Computed values

When BiP3Rh4S4 [P1] (P1 ordering, 42% unlike pairs) is calculated with PBEsol, the mean atomic volume is 16.0 Å3/atom. We ran PBEsol on Al3As8Ga5 [Cm] (at 2 GPa) and found that its mean atomic volume is 22.4 Å3/atom. When Ag2Se3Si [Cmc2_1] is calculated with HSE06, the mean atomic volume is 25.0 Å3/atom. We ran r2SCAN on Au5Cu4Bi [P3m1] and found that its mean atomic volume is 17.3 Å3/atom. When Rb2Sn3Te5 [C2/m] is calculated with HSE06, the mean atomic volume is 40.2 Å3/atom. When Co4Rh4W [Cm] (+2% (100) biaxial strain) is calculated with PBEsol, the mean atomic volume is 12.7 Å3/atom. When cubic GaMn3 [Fm-3m] (+3% (111) biaxial strain) is calculated with LDA, the mean atomic volume is 11.6 Å3/atom. When Nb2ScTa6 [P-3m1] (uniaxial strain ε = +2% along [11-20]) is calculated with PBEsol, the mean atomic volume is 18.1 Å3/atom.